Calculated properties

Na2HgO2 [I4/mmm] by r²SCAN -> low-frequency dielectric constant 6.3
Rb₃GaO₃ [C2/m, No. 12] by HSE06 -> low-frequency dielectric constant 10.0
lutetium borate (LuBO₃) [Cmcm, No. 63] by r²SCAN -> low-frequency dielectric constant 10.2
NaZnP [P6₃/mmc, No. 194] by r²SCAN -> low-frequency dielectric constant 13.5
tetragonal BiOBr [P4/nmm] by r²SCAN -> low-frequency dielectric constant 52.4
lithium trifluoroberyllate (LiBeF₃) [R3̄, No. 148] by r²SCAN+rVV10 -> low-frequency dielectric constant 2.5
K₂PtS₂ [Immm, No. 71] by r²SCAN+rVV10 -> low-frequency dielectric constant 8.1
sodium tin bromide (NaSnBr₃) [R3c, No. 161] by r²SCAN+rVV10 -> low-frequency dielectric constant 21.5